Task: estimate the r2SCAN result for HoNaO6Ti2 (space group Pbcm, no. 57) (remark: 4f moments left out).
Answer: net magnetization 0.00 Bohr magnetons per atom

Task: estimate the r2SCAN result for B4CoMo (space group Pmma, no. 51).
Answer: net magnetization 0.00 Bohr magnetons per atom

Q: What does PBEsol give for BaRh2Al2 (space group I4/mmm)?
A: The net magnetization is 0.00 Bohr magnetons per atom.

Q: What does r2SCAN+rVV10 give for BrCoSe (space group Pmmn, no. 59) (remark: the magnetic order is undecided)?
A: The net magnetization is 0.01 Bohr magnetons per atom.

Q: What does rev-vdW-DF2 give for O2SSc2 (space group P6_3/mmc, no. 194)?
A: The net magnetization is 0.00 Bohr magnetons per atom.

Q: What does r2SCAN give for Cd3Ga2Sr (space group P6/mmm, no. 191)?
A: The net magnetization is 0.00 Bohr magnetons per atom.

Q: What does r2SCAN give for P7Ru12Sc2 (space group P-6, no. 174)?
A: The net magnetization is 0.00 Bohr magnetons per atom.

Task: estimate the HSE06 result for Ac2O2Pt (space group I4/mmm, no. 139).
Answer: net magnetization 0.00 Bohr magnetons per atom

Q: What does r2SCAN give for Be2NiPd (space group Fm-3m, no. 225)?
A: The net magnetization is 0.00 Bohr magnetons per atom.

Q: What does r2SCAN give for LuNi5 (space group P6/mmm)?
A: The net magnetization is 0.33 Bohr magnetons per atom.

Task: estimate the r2SCAN+rVV10 result for As2BCs3 (space group Immm, no. 71).
Answer: net magnetization 0.00 Bohr magnetons per atom

Task: estimate the r2SCAN result for CsLaO4Ti (space group P4/nmm, no. 129).
Answer: net magnetization 0.00 Bohr magnetons per atom

Q: What does r2SCAN+rVV10 give for Br6Rb2Th (space group P2_1/c, no. 14)?
A: The net magnetization is 0.00 Bohr magnetons per atom.

Q: What does r2SCAN give for PdPrSb (space group P-6m2, no. 187) (remark: 4f moments left out)?
A: The net magnetization is 0.00 Bohr magnetons per atom.

Task: estimate the r2SCAN+rVV10 result for marcasite FeTe2.
Answer: net magnetization 0.00 Bohr magnetons per atom

Q: What does r2SCAN give for AgO2 (space group P4_2/mmc, no. 131)?
A: The net magnetization is 0.00 Bohr magnetons per atom.